r2SCAN with spin–orbit coupling predicts that orthorhombic Sr2AcTaN4 [No. 31] has a valence-band spin splitting of 21 meV, a coefficient α of the SOC-induced valence-band spin splitting of 0.31 eV Å and a SOC-induced conduction-band spin splitting of 0.00 meV.